{"formula": "trigonal TaTiN2", "sg": "P321", "xc": "DFT (PBEsol)", "calculated bandgap [eV]": 0.00}
{"formula": "Nb5Pd", "sg": "Cmmm", "xc": "DFT (PBEsol)", "B_0 [GPa]": 193}